First-principles data

ZnSb2O4 (P42/mbc), neutral O vacancy (next to 1 Sb and 2 Zn), 28-atom cell, from the pure elements; PBEsol; energy of formation: 3.77 eV
Ti5Ga4 (P63/mcm), neutral Ga vacancy (8-fold site), 36-atom cell, Ga-rich; r2SCAN; energy of formation: 0.99 eV
SnGe4C (P3m1), neutral C vacancy, 24-atom cell, from the pure elements; PBE; energy of formation: -2.44 eV
Ge (germanium) (P-3m1), neutral single vacancy, pure-element reservoirs, 36-atom supercell; Tersoff (force field); energy of formation: 3.61 eV; vs lab value: Ge (Fd-3m): vacancy formation energy 2 eV (from quenched-in acceptor attributed to vacancy, quenching)
SnGe9 (R3m), neutral Ge vacancy (site 7 of 9), 30-atom cell, Sn-rich; r2SCAN (remark: doubtful: it includes the strain energy of another functional's geometry); energy of formation: 2.87 eV
La2Al2I (P63/mmc), neutral La vacancy, 30-atom cell, from the pure elements; SevenNet-l3i5 (machine-learned potential); energy of formation: 1.97 eV
zinc blende scandium mononitride, neutral Li in an interstitial position, N-rich limit, 32-atom supercell; r2SCAN; energy of formation: 0.48 eV
As4 Ca4 Ga1 Li1 (Cm), neutral Li self-interstitial, pure-element reservoirs, 30-atom supercell; PET-OMat-S (machine-learned potential); energy of formation: -0.51 eV
pyrochlore In$_{2}$Mn$_{2}$O$_{7}$, neutral O-site vacancy (2-fold site), pure-element reservoirs, 44-atom supercell; revTPSS (remark: doubtful: it includes the strain energy of another functional's geometry); energy of formation: 2.83 eV
CsAuBr3 perovskite (I4/mmm), neutral missing cesium atom (v_Cs), vs. pure elements, 30 atoms/cell; PBE; energy of formation: 4.54 eV
C2 Si1 V1 (P3m1), neutral vanadium-site vacancy (site 1 of 2), pure-element reservoirs, 32-atom supercell; PBEsol; energy of formation: 4.58 eV
Cu2InAlO4 (Pnnm), neutral In-on-Al antisite, 32-atom cell, from the pure elements; r2SCAN (remark: doubtful: it includes the strain energy of another functional's geometry); energy of formation: 3.53 eV
cassiterite (stannic oxide), neutral F in an interstitial position, Sn-rich limit, 24-atom supercell; SevenNet-l3i5 (machine-learned potential); energy of formation: 0.92 eV
Nb1 S2 Sn1 (P6$_{3}$/mmc), neutral Sn on the Nb site, pure-element reservoirs, 32-atom supercell; PET-MAD-S 1.6 (machine-learned potential); energy of formation: 4.74 eV
SiGe2N4 (P21/m), neutral Si-on-Ge antisite (site 2 of 2), 28-atom cell, from the pure elements; PBEsol; energy of formation: -2.35 eV
Hf1 S3 Se1 Sn1 (P3m1), neutral Se self-interstitial, pure-element reservoirs, 24-atom supercell; LAK (remark: doubtful: it includes the strain energy of another functional's geometry); energy of formation: 3.33 eV
LaAlO3 (I4/mcm), neutral La vacancy, 40-atom cell, from the pure elements; PET-OMat-S (machine-learned potential); energy of formation: 11.77 eV
In2GaSbAs2 (P3m1), neutral Ga-on-Sb antisite (next to 3 Ga and 1 In), 36-atom cell, from the pure elements; PET-OMat-S (machine-learned potential); energy of formation: 1.09 eV
Ga4AsSb3 (Amm2), neutral As-on-Sb antisite (site 2 of 2), 32-atom cell, from the pure elements; PBEsol (remark: doubtful: it includes the strain energy of another functional's geometry); energy of formation: -0.20 eV
In2Al2AsSb3 (Pm), neutral Sb vacancy (site 3 of 6), 32-atom cell, from the pure elements; r2SCAN+rVV10+SOC (remark: doubtful: it includes the strain energy of another functional's geometry); energy of formation: 3.15 eV
As1 Nb4 P5 Ta2 (Cm), neutral P-site vacancy (site 2 of 5), pure-element reservoirs, 36-atom supercell; PBEsol (remark: doubtful); energy of formation: 4.38 eV
NbWAl6 (P4/mmm), neutral Al vacancy (next to 8 Al and 4 W), 32-atom cell, from the pure elements; optB88-vdW (remark: doubtful: it includes the strain energy of another functional's geometry); energy of formation: 0.00 eV
SiC (carborundum) (I-4m2), neutral Si on the C site, -1.2% biaxial (001) strain, 32-atom supercell, Si-rich conditions; PBE; energy of formation: 3.99 eV
ordered Ge$_{0.5}$Si$_{0.5}$O$_{2}$ (I-4), neutral Si-site vacancy, pure-element reservoirs, 30-atom supercell; PBEsol; energy of formation: 12.08 eV